Computed values

## KP3 (No. 140)
M06-SX results
calculated smallest direct gap: 1.994 eV